compound; symmetry; system; theory; remark; result
zinc-blende GaAs; No. 216; As self-interstitial (Asᵢ), lowest-energy configuration for each charge state; HSE06 hybrid DFT; -; "transition level ε(+1/0) measured from the VBM 0.92 eV; pressure coefficient of the (+1/0) charge transition level with respect to the valence band edge -24 meV/GPa; pressure coefficient of the (+1/0) transition level relative to the conduction band, as depth below the CBM 141 meV/GPa"
elementary step CH₃NH₂* + * → CH₃* + NH₂* on Ir(111); -; -; harmonic transition-state theory on optB88-vdW//rev-vdW-DF2; "the same calculation in rev-vdW-DF2 missed its lab check on barriers; a stray imaginary mode, so a lower structure may lie near"; "200 °C forward rate constant, log10(k/s⁻¹) -12.3; 300 °C forward rate constant, log10(k/s⁻¹) -7.8; 400 °C forward rate constant, log10(k/s⁻¹) -4.5; log10 of the backward rate constant in site⁻¹ s⁻¹ at 300 °C and unit coverages -6.9; log10 of the probability of reaction per surface impingement from the gas at 300 °C -12.1"